Computed values

BaPt5(0001) surface [P6/mmm, hexagonal], terminated by BaPt2 over 3 Pt and, on the other side, terminated by 3 Pt over BaPt2 by r²SCAN → average surface formation energy 1.83 J/m², mean direction-averaged surface stress (tensile positive) 1.8 N/m
Mg(NO3)3(20-1) surface [Cc, monoclinic], terminated by Mg over O and, on the other side, terminated by O over O and N by r²SCAN → average surface formation energy 0.065 J/m², mean direction-averaged surface stress (tensile positive) 0.1 N/m
MnIr5(100) surface [P2/m, monoclinic], terminated by Mn over Ir and, on the other side, terminated by Ir over Ir, Ir, Ir and Ir by r²SCAN → average surface formation energy 2.78 J/m², mean direction-averaged surface stress (tensile positive) 2.7 N/m
MgInCr4Se8(110) surface [F-43m, cubic], terminated by 2 Se over Cr and, on the other side, terminated by MgInCr2Se4 over 2 Se by r²SCAN → average surface formation energy 0.69 J/m², mean direction-averaged surface stress (tensile positive) 0.3 N/m
BaTiSeS2(021) surface [C222_1, orthorhombic], terminated by S over BaSe and, on the other side, terminated by S over Ti by r²SCAN → average surface formation energy 0.39 J/m², mean direction-averaged surface stress (tensile positive) 0.7 N/m
Sb2AsSe [Cm], (001) surface, ending in Se over Sb and, on the other side, ending in As over Sb by r2SCAN+rVV10 → average surface formation energy 0.14 J/m², mean direction-averaged surface stress (tensile positive) 0.3 N/m
LaTa3O9(001) surface [C2/m, monoclinic], terminated by La2O3 over 6 O and, on the other side, terminated by 6 O over 3 Ta by r²SCAN → average surface formation energy 1.26 J/m², filled surface-state position with respect to the VB maximum 1.68 eV, onset of empty surface states below the bulk CB edge 0.28 eV, mean direction-averaged surface stress (tensile positive) 3.3 N/m
ordered CdSe0.25S0.75(10-116) surface [R3m, rhombohedral], terminated by Cd4SeS3 over Cd4SeS3 by r2SCAN+rVV10 → average surface formation energy 0.55 J/m², mean direction-averaged surface stress (tensile positive) 0.2 N/m
B2 YIr [Pm-3m], (111) surface, ending in Y over Ir and, on the other side, ending in Ir over Y by r²SCAN → average surface formation energy 1.66 J/m², mean direction-averaged surface stress (tensile positive) 1.8 N/m
BeSnSb2(101) surface [I-42d, tetragonal], terminated by Sb over Be and, on the other side, terminated by Sn over Sb by r2SCAN+rVV10 → average surface formation energy 0.96 J/m², mean direction-averaged surface stress (tensile positive) 1.4 N/m
CeHf7O16(011) surface [P1, triclinic], terminated by half a plane of O over O and 2 O and, on the other side, terminated by half a plane of O over O, O and O by r²SCAN → average surface formation energy 1.30 J/m², mean direction-averaged surface stress (tensile positive) 3.7 N/m
Rh2CuGa(111) surface [Fm-3m, cubic], terminated by half a plane of Rh over Cu and, on the other side, terminated by half a plane of Rh over Ga by r²SCAN → average surface formation energy 2.32 J/m², mean direction-averaged surface stress (tensile positive) 1.9 N/m